hexagonal close-packed lanthanum metal(0001) surface, 8.9 Å film by LDA => workfunction 3.44 eV; vs expt.: La (α, hexagonal, P63/mmc): work function = 3.5 eV